Calculated properties

formula & space group & experiment & theory & heat of formation [eV atom⁻¹] \\
\hline
SrGaSi & P-6m2 & - & r²SCAN & -0.55 \\
UGa3 & Pm-3m & formation enthalpy -102 kJ/mol (Cu3Au type, 298 K, dynamic differential calorimetry) & r²SCAN & -0.40 \\
LiMgSi & P-62m & - & r²SCAN & -0.17 \\
Pd3CuAl6 & P-3m1 & - & r²SCAN & -0.62 \\
lithium superoxide & C2/m & - & optB86b-vdW & -0.94 \\
Li4TlTe3 & P4/mmm & - & r²SCAN & -0.88 \\
Ge3F8 & C2/m & - & r²SCAN & -2.37 \\
KF·2H2O & Pmc21 & formation enthalpy -1163 kJ/mol for KF(H2O)2, or -1.507 eV/atom & r2SCAN+rVV10 & -1.55 \\
alpha-titanium nitride iodide & Pmmn & - & r2SCAN+rVV10 & -1.39 \\
ScZr & P4/mmm & - & PBEsol & 0.02 \\
AgBrCl & C2/m & - & r2SCAN+rVV10 & -0.39 \\
β-BaCu4S3 & - & - & r2SCAN+rVV10 & -0.76 \\
ordered Na0.5Li0.5NbO3 & P-31c & - & r²SCAN & -2.75 \\
SmLuO3 & P63cm & - & r²SCAN & -3.76 \\
Ba2CdO3 & Immm & - & r²SCAN & -2.23 \\
Y2Zr3O9 & P1 & - & r²SCAN & -3.82 \\
cupric selenide & Cmcm & formation enthalpy -36.8 kJ/mol (β, 298 K) & r2SCAN+rVV10 & -0.17 \\
BaZn2Ge2O7 & Cmcm & - & r²SCAN & -2.06 \\
ZrIrSb & F-43m & - & r²SCAN & -1.11 \\
Rb2TeI2Cl4 & I4/mmm & - & r2SCAN+rVV10 & -1.31 \\
BaGe3 & Pm-3m & - & PBEsol & -0.12 \\
HfNI & P21/m & - & r2SCAN+D4 & -1.52 \\
tungsten monophosphide & P-6m2 & - & r²SCAN & -0.43 \\
IrNbO2Cl4 & C2/m & - & r2SCAN+rVV10 & -1.42 \\